O adatom on Ru(10-15) with 1.2 1,3-cyclohexadiene molecules per nm² preadsorbed, 1.69 nm² cell, chd: 1,3-cyclohexadiene by RPBE//rev-vdW-DF2 (remark: the same calculation in rev-vdW-DF2 missed its lab check on clean surfaces; the clean surface's cell may differ in width) -> change in E_ads with respect to the pristine surface (positive = less strongly bound) -0.03 eV
chlorine-passivated germanium (110) surface, reaction SiH4(g) + Cl* → SiH3* + HCl(g) (exchange with a surface group; the two bonds swap partners) at a surface Ge atom, surface cell area 1.36 nm² by ωB97M-V//r²SCAN+rVV10 with a CCSD(T) cluster correction (remark: not checked against measurements; includes the strain of a crowded layer) -> activation barrier from the adsorbed state 2.81 eV, apparent barrier referenced to separated reactants 2.61 eV, overall reaction barrier, maximum energy rise from any state to a subsequent state, including product desorption 2.81 eV
baddeleyite (ZrO2), La_Zr–N_O pair, charge 0, on the O site with 4 Zr at 2.15 to 2.27 Å, atom: Zr with 6 O at 2.02 to 2.35 Å and 1 N at 2.11 Å, 2.1 Å from the defect by r²SCAN ΔSCF (remark: such values missed their lab check, which had only other elements) -> Zr 3d XPS chemical shift relative to the defect-free host -0.37 eV, initial-state Zr 3d binding-energy shift with respect to the pristine crystal -0.30 eV, final-state term of the Zr 3d CLS (referenced to the defect-free bulk) -0.07 eV
amorphous mixed oxide of indium, gallium and zinc in the atomic proportions 4:2:3, O atom (bonded to 1 In and 3 Ga; 2.80 Å from the defect) at an O vacancy with one H 2.8 Å away (charge -1; as H on metal; the missing O was bonded to 3 In; the metals nearest to the vacant site are In at 1.9 Å, In at 2.0 Å, In at 2.5 Å, In at 3.1 Å and In at 3.2 Å) by HSE06 on r²SCAN geometries (remark: such values missed their lab check; a learned potential made the glass; metals trap two of the electrons, and in HSE06 such forms are almost never as stable as charge +1) -> C_Q(¹⁷O) -3.68 MHz
amorphous Ga-Zn-O with Ga:Zn = 5:1, Ga atom (neighbours O at 1.90, 1.91, 1.95, 1.96 and 1.98 Å; nearest metal Ga at 2.81 Å; 2.91 Å from the defect) at an O vacancy holding one H (charge 0; as H on metal; the missing O was bonded to 3 Ga; nearest metals Ga at 1.5 Å, Ga at 2.9 Å, Ga at 3.1 Å, Ga at 3.2 Å and Ga at 3.3 Å) by LAK on r²SCAN geometries (remark: a learned potential made the glass; this form is never the stable one in HSE06) -> Ns↑ − Ns↓ in the atom's PAW sphere 0.005 electrons, α minus β p-electron population in the atom's PAW sphere 0.005 electrons, d component of the site-projected spin magnetisation (PAW sphere) 0.001 electrons
substrate-free film of 6 cation layers cut parallel to (0001) from a wurtzite-type ZnO crystal (P63mc), (2×2) surface cell of 36 Å², Cl⁻ added to the positive face and H⁺ to the negative face, 1 of each by r²SCAN+rVV10 (remark: not checked against measurements) -> vertical distance from cation layer 1 to cation layer 2, counted from the surface with positive bound charge 2.504 Å, vertical distance from cation layer 2 to cation layer 3, counted from the surface with positive bound charge 2.540 Å, vertical distance from cation layer 3 to cation layer 4, counted from the surface with positive bound charge 2.544 Å, vertical distance from cation layer 4 to cation layer 5, counted from the surface with positive bound charge 2.545 Å, vertical distance from cation layer 5 to cation layer 6, counted from the surface with positive bound charge 2.551 Å
Si(SiH3)3-H + F⁻ (aqueous Si-H cleavage, Si cluster model), 4 added explicit waters, c(etchant) = 1 mol/L, along the associative path by DLPNO-CCSD(T)/CBS//B3LYP-D4 plus ωB97M-V/SMD solvation (remark: this method missed its lab check) -> Gibbs energy change ΔG for forming the prereaction complex from the separated reactants at 25 °C 31.5 kJ/mol, Gibbs free energy change at 25 °C from the separated reactants to transition state 1 (Si-F bond-forming step) 69.8 kJ/mol, free energy ΔG of the reaction intermediate referenced to infinitely separated reactants (adduct, 25 °C) 64.4 kJ/mol, Gibbs free energy of TS2 (Si–H bond cleavage with H transfer) relative to the separated reactants at 25 °C 131.4 kJ/mol, Gibbs free energy change from the separated reactants to the product complex at 25 °C 14.0 kJ/mol
amorphous In-Ga oxide (In:Ga = 1:1), O atom (bonded to 2 In and 1 Ga; to 1 In and 2 Ga without the defect; 2.14 Å from the defect) at an O vacancy (charge +2; the missing O was bonded to 3 In and 1 Ga; nearest metals In at 2.1 Å, Ga at 2.2 Å, In at 2.3 Å, In at 2.6 Å and Ga at 3.4 Å) by r²SCAN (remark: such values missed their lab check; a learned potential made the glass; the sign means little, as η is near 1) -> C_Q(¹⁷O) 6.08 MHz, ηQ 0.99
beta-Si3N4, H_i–H_i pair, overall spin moment 1 μB when the defect charge is -1, 0 μB when it is -2, metastable arrangement when it is -2 by DD-r²SCAN (remark: one charge is never the lowest (negative U); a lower electronic state was found; the pair isn't bound at some charges; such values missed their lab check) -> relaxation energy in charge state -1, from the equilibrium geometry of charge state -2 2.12 eV, Huang-Rhys parameter for charge state -1, from the relaxed geometry of charge state -2 41, effective phonon energy at charge -1, -1/-2 configuration coordinate 49 meV, relaxation energy in charge state -2, from the equilibrium geometry of charge state -1 1.58 eV, Huang-Rhys parameter for charge state -2, from the relaxed geometry of charge state -1 27, effective phonon energy at charge -2, -1/-2 configuration coordinate 54 meV
clean TiN(100) slab, surface N atom (bonded to 5 Ti, and to Si of the adsorbate; 0.3 Å above the adsorbate-free surface's top heavy atom) beside intact adsorbed SiMe2Cl2, at a coverage of 0.86/nm² by r²SCAN+rVV10 (remark: partly dissociated, with a bond stretched by over 18%; at best metastable, as a reacted form is lower) -> min. N-Ti bond distance 2.25 Å, N-Ti bond length (max) 2.40 Å, N(surface)-Si(adsorbate) bond distance 1.75 Å
Si-terminated TaSi2(10-12) with subsurface interstitial Cl, Cl coverage of 1.0 atoms/nm², most favorable site 2.15 to 4.3 Å beneath the surface by rev-vdW-DF2 (remark: this method missed its lab check on pure metals; metastable, as a structure with a displaced host atom lies over 1 eV lower) -> absorption energy of chlorine with respect to gaseous HCl minus half a molecule of H2 (negative values are exothermic) 6.70 eV
zinc-blende SiGe [F-43m], Se on Si's site, an ordered alloy, charge +1, spin 1/2, about Td symmetry, nucleus: Ge with 4 Si at 2.40 Å, 3.78 Å from the atom with the most spin, mean of 12 alike by r²SCAN on HSE06 geometries (remark: the isotropic part lacks core polarization) -> ⁷³Ge Fermi contact hyperfine interaction -6.78 MHz, b(⁷³Ge) (hyperfine tensor with A∥ = a + 2b) -0.31 MHz
wurtzite Al0.67Sc0.33N(0001) film sandwiched between two W(110) electrodes under short-circuit boundary conditions, 8 cation planes thick, ordered alloy with zigzag chains of the rarer cation, bcc W strained to fit the film, abrupt single-domain model, with 1/3 N removed for each outermost cation at its top interface, polarized toward the top interface by LDA on r²SCAN+rVV10 geometries (remark: not checked against measurements) -> electric field across the film thickness (negative when opposing the polarisation) 0.7 MV/cm
P-4m2 phase of Si3Ge with bismuth substituted for 1.56% of its germanium atoms (1.9×10²⁰ dopants per cm³), ordered-alloy model without spin-orbit coupling, periodic arrangement of neutral dopant atoms, undoped bulk r2SCAN cell dimensions by LAK on r²SCAN geometries (remark: not checked against measurements) -> electron–dopant scattering potential (rms matrix element × cell volume) for states 0.40 Å⁻¹ apart and 0.20 eV from the band edge 100 eV Å³
Cp2Ni/H2 thermal ALD process for Ni on a Ni(111) surface, doses: 10 Pa for 2 s then 100 Pa for 10 s, with 5 s purges by a mean-field microkinetic model on optB88-vdW//rev-vdW-DF2 (worse than guessing on published processes) (remark: this model missed its lab check; the model has no sink for the precursor's carbon, so any that stays limits growth; self-limited growth) -> net areal density of Ni atoms added per cycle at 300 °C 1.6 atoms/nm², net areal density of Ni atoms added per cycle at 400 °C 1.7 atoms/nm²
gas-phase reaction In(CH3O)(CH3)2 + CH3OH → In(CH3O)2(CH3) + CH4 by PW6B95-D3(BJ)//ωB97X-D3(BJ) (remark: the same calculation in ωB97M-V missed its lab check on activation energies) -> 298 K activation enthalpy for the singlet channel measured from the separated-reactant asymptote 54.8 kJ/mol
bare monoclinic HfO2(-111), ligand transfer O* + SOF2 → O-SOF* + F*, which hands F to a top Hf atom (originally bonded to 6 O), 1.31 nm² cell by HSE06-D3(BJ)//r²SCAN+rVV10 (remark: not checked against measurements) -> intrinsic activation energy (relative to the adsorbed reactant) 0.06 eV, energy of the TS referenced to the separated reactants -0.96 eV, barrier height for the reverse reaction 1.74 eV, effective activation energy Ea,eff (largest uphill climb from any state to a later one) 0.06 eV
cleavage of the Si–O bond in Si(OH)F2-OH by aqueous HF2⁻, 3 added explicit waters, c(etchant) = 1 mol/L, along the associative path by ωB97M-V/C-PCM//B3LYP-D4 (remark: this method missed its lab check) -> Gibbs energy change ΔG for forming the prereaction complex from the separated reactants at 25 °C -1.6 kJ/mol, ΔG for forming the first intermediate, an adduct, from the separate reactants at 25 °C -7.7 kJ/mol, ΔG‡ of TS2 (2 H transfers) measured from the separated reactants at 25 °C 20.0 kJ/mol, Gibbs free energy of the third intermediate (adduct) relative to the separated reactants at 25 °C 11.1 kJ/mol
cubic La2O3 [Ia-3], Ca_La, 24d Wyckoff site, 6 O neighbors at an average of 2.45 Å, most favourable growth conditions, Δμ_Ca = -5.31 eV and Δμ_La = -7.53 eV relative to the elemental phases by r²SCAN with HSE06 band edges (remark: not checked against measurements) -> E_form at the VBM (q = +1) 0.82 eV, E_form at the VBM (q = -1) 2.58 eV, defect formation energy E^f for a mid-gap Fermi level 0.12 eV
glassy HfOF2, reaction Hf(C2H5)* + F* + Zn(C2H5)2(g) → Hf(C2H5)2* + ZnF(C2H5)(g) at a top Hf atom (originally bonded to 6 F), surface unit cell of 1.39 nm² by r²SCAN+rVV10 (remark: not checked against measurements; a state may be metastable; one site of one small amorphous model) -> reaction energy for uptake of the ligand 0.88 eV
amorphous In-Zn oxide (In:Zn = 1:3), O atom (bonded to 1 In and 3 Zn; 2.94 Å from the defect) at interstitial H (charge -1; as H on metal; nearest metals In at 1.8 Å, Zn at 2.5 Å, Zn at 2.6 Å, Zn at 2.7 Å and Zn at 3.2 Å) by r²SCAN (remark: such values missed their lab check; a learned potential made the glass; usually not the lowest form at this charge) -> C_Q(¹⁷O) -2.23 MHz, ηQ 0.45
thermal atomic layer deposition of Ir by sequential exposure of Ir(100) to (η⁵-C₅H₅)Ir(η⁴-C₄H₆) and H2, doses: 10 Pa for 2 s then 100 Pa for 10 s, with 5 s purges by a mean-field microkinetic model on r²SCAN+rVV10//rev-vdW-DF2 (worse than guessing on published processes) (remark: this model missed its lab check; the model has no sink for the precursor's carbon, so any that stays limits growth; no sign that the precursor is stable) -> upper bound of the ALD temperature window, 50–400 °C scan 400 °C
amorphous Ga-Zn-O with Ga:Zn = 1:2, Zn atom (bonded to 4 O; to 5 O without the defect; 2.73 Å from the defect) at an O vacancy (charge +2; the missing O was bonded to 4 Zn; nearest metals Zn at 2.4 Å, Zn at 2.5 Å, Zn at 2.7 Å, Zn at 2.8 Å and Zn at 3.2 Å) by r²SCAN (remark: such values missed their lab check; a learned potential made the glass; the sign means little, as η is near 1) -> C_Q(⁶⁷Zn) 25.8 MHz, ηQ 0.91
ZrHfO4 [Pc], V_Hf, total spin moment of 1 μB in the -1 charge state and 0 μB in the -2 charge state by r²SCAN + one-dimensional multiphonon theory with HSE06 coupling (remark: such values missed their lab check badly, and real capture can be far faster) -> direct non-radiative multiphonon capture cross-section for electrons at 300 K, defect initially in charge state -1 1.4e-23 cm²